Calculations on Al2CoFe (Fm-3m) (at 10 GPa) with LDA (remark: without LO-TO splitting) yield a highest zone-center phonon frequency of 405 cm⁻¹.
Calculations on GeTiO4 (Cmmm) (on the lattice of GeSiO4) with PBEsol yield a lowest optical phonon at the zone centre (negative if imaginary) of -134.8 cm⁻¹.